| Crystal | Case | Functional | Remark | Result |
|---|---|---|---|---|
| amorphous InGaZnO4 | O atom (bonded to 2 In, 1 Ga and 1 Zn; 3.29 Å from the defect) at an O vacancy holding two H (charge 0; as two H on metals; the missing O was bonded to 2 In, 1 Ga and 1 Zn; nearest metals Ga at 2.1 Å, In at 2.2 Å, Zn at 2.3 Å, In at 2.5 Å and Zn at 3.2 Å) | LAK on r2SCAN geometries | such values missed their lab check; a learned potential made the glass | electric quadrupole coupling constant C_Q of the O-17 nucleus 3.84 MHz |
| amorphous oxide with a metal composition of In:Ga:Zn = 3:1:1 | O atom (bonded to 4 In; 2.67 Å from the defect) at an O vacancy holding one H (charge +1; as H on metal; the missing O was bonded to 1 In and 3 Zn; nearest metals In at 2.0 Å, Zn at 2.1 Å, Zn at 2.2 Å, Zn at 2.7 Å and Zn at 3.2 Å) | DFT-r2SCAN | such values missed their lab check; a learned potential made the glass | electric quadrupole coupling constant C_Q of the O-17 nucleus 3.03 MHz; η (EFG) 0.74 |